Computed values

CoW₂ScB₄ (Immm) was studied in DFT (PBE), where its bulk modulus B equals 238 GPa.